Computed values

PET-OMat-S (machine-learned potential) gives Nb2TaAl (space group P4/mmm) a bulk modulus B of 160 GPa.

MACE-MPA-0 (machine-learned potential) predicts that WPd8 (space group #139) (lattice parameters set to WRu8 values) has a bulk modulus B of 275 GPa.